Simulation summary

According to DFT (r2SCAN), Mg2Ni (Fm-3m) has an incompressibility of 58 GPa. According to SevenNet-0 (machine-learned potential), YGaB2O6 (R-3) has an incompressibility of 148 GPa. According to DFT (PBEsol), LuI3O9 (P21/c) (on the lattice of EuI3O9) has an incompressibility of 26 GPa. At the DFT (PBEsol) level, AuInGa4Se8 (P-42m) shows an incompressibility of 40 GPa. According to SevenNet-l3i5 (machine-learned potential), RuCo4Cu4 (I4/mmm) has an incompressibility of 228 GPa. According to SevenNet-0 (machine-learned potential), SrMnTeO6 (P312) has an incompressibility of 85 GPa. According to DFT (PBEsol), Ti3Ge (Pm-3n) has an incompressibility of 135 GPa. According to PET-OMat-S (machine-learned potential), TiMoNiGa5 (Pmm2) has an incompressibility of 120 GPa. According to EAM (force field), AuAg4 (Immm) has an incompressibility of 109 GPa. According to hybrid DFT (HSE06), BaAu2 (Cmmm) has an incompressibility of 46 GPa. At the PET-OMAD-S (machine-learned potential) level, Cd4ZnSTe4 (Cm) shows an incompressibility of 44 GPa. According to SevenNet-0+D3(BJ) (machine-learned potential), C10Br8 (P2_1/c) has an incompressibility of 10 GPa. According to MACE-MPA-0 (machine-learned potential), TlYbS2 (P63/mmc) (on the lattice of CsYbS2) has an incompressibility of 14 GPa. According to PET-OMat-S (machine-learned potential), Cs2KCoC6N6 (Fm-3m) has an incompressibility of 18 GPa. According to PET-OMat-S (machine-learned potential), VFeCoAg (Pmmm) has an incompressibility of 138 GPa. According to DFT (r2SCAN), Ba2CoNaN (P4/mmm) has an incompressibility of 44 GPa. At the DFT (PBEsol) level, YCuGa (C2/m) (on the lattice of YAgGa) shows an incompressibility of 54 GPa. At the DFT (PBEsol) level, Ba4NiAu (C2/m) shows an incompressibility of 13 GPa. At the DFT (PBEsol) level, Ag8Zr (I4/mmm) shows an incompressibility of 118 GPa. According to DFT (r2SCAN), Sc3FeN (Pm-3m) has an incompressibility of 110 GPa. At the DFT (PBEsol) level, CaLaLiSSe2 (Cmcm) shows an incompressibility of 47 GPa. According to PET-OMAD-S (machine-learned potential), Na4Tl4As3P (P1) has an incompressibility of 25 GPa. According to rev-vdW-DF2, MoPt3 (Pm-3m) has an incompressibility of 262 GPa. According to DFT (PBEsol), WRuNi2 (I4/mmm) has an incompressibility of 292 GPa. At the DFT (r2SCAN) level, Sr2MnWO6 (P21/c) (remark: not the ground state) shows an incompressibility of 141 GPa. According to PET-OMAD-S (machine-learned potential), IrCu5Al (R3m) has an incompressibility of 165 GPa. At the PET-OMat-S (machine-learned potential) level, SrY3Mg4 (P4/mmm) (keeping the SrCa3Mg4 lattice) shows an incompressibility of 25 GPa. At the DFT (r2SCAN) level, Hf4C3Se (Cmmm) shows an incompressibility of 210 GPa. According to rVV10, C4H5N3Te (P-1) has an incompressibility of 15 GPa. At the DFT (r2SCAN) level, PtAl (R-3m) shows an incompressibility of 192 GPa. At the hybrid DFT (HSE06) level, Cd2HfZrN4 (P2/m) shows an incompressibility of 193 GPa. According to SevenNet-l3i5 (machine-learned potential), Mn2IrRh2PtAl2 (I-4) has an incompressibility of 191 GPa.